{"compound": "Mo5V", "space_group": "Cmmm, #65", "method": "r²SCAN", "elastic constant (C11) [GPa]": 411, "elastic constant (C12) [GPa]": 155, "elastic constant (C13) [GPa]": 218, "elastic constant (C22) [GPa]": 478, "elastic constant (C23) [GPa]": 155, "elastic constant (C33) [GPa]": 409}
{"compound": "NbIn2Cl4F2", "space_group": "C2/m, #12", "method": "r2SCAN+rVV10", "formation energy [eV/atom]": -1.8}
{"compound": "NiGa2Al6", "space_group": "P-62m", "method": "r²SCAN", "states at the Fermi level [per eV per atom]": 0.19}
{"compound": "Y2Ru5Al9", "space_group": "I4/mmm", "method": "r²SCAN", "bulk modulus [GPa]": 149}